| formula | space group | system | functional | remark | result |
|---|---|---|---|---|---|
| PdTe₃ | P6₃mc | - | r2SCAN+rVV10 | - | bulk modulus 41 GPa |
| (100) Nb₃TaN₅ surface | Cm | - | DFT-PBEsol | - | surface energy 1.9 J/m2 |
| Zn3BeTe4 | I-42m | - | HSE06 with spin-orbit coupling | - | calculated band gap 2.5 eV |
| Sr2PtO3 | Imm2 | (112) surface | r2SCAN+rVV10 | may be polar | surface energy 1.3 J/m2 |
| Al₄RhSr | P4/nbm | - | DFT-r2SCAN | - | density 3.65 g/cm³; cohesive energy 3.92 eV/atom; states at Fermi level 0.561 per eV per atom |
| Zr₂O₉As₂ | Cmce | - | r2SCAN0 | - | calculated least direct gap 7.58 eV; density 4.30 g/cm³; energy above competing phases 9 meV/atom |
| (10-10) TiP surface | P6₃/mmc | - | the study of adsorption in HSE06+D4 (starting from r2SCAN's structures) | - | adsorption energy of H by HSE06+D4 -0.57 eV; adsorption energy of CO by HSE06+D4 -1.18 eV; adsorption energy of H less that of CO by HSE06+D4 0.61 eV |
| Sr₃NaSiS₃ | Pban | - | DFT-r2SCAN | - | energy of formation -1.8 eV/atom |
| (10-11) Hf₅Si₃ surface | P6₃/mcm | - | DFT-r2SCAN | - | surface energy 2.2 J/m2 |
| Sr4Ga2HfWO12 | P4/m | (120) surface | DFT-r2SCAN | - | surface energy 1.4 J/m2 |
| Mn₅Si₃B | Cmc2₁ | - | DFT-r2SCAN | - | volume 12 Å³/atom |
| MgV3O6 | P1 | - | r2SCAN+U | - | volume 11 Å³/atom |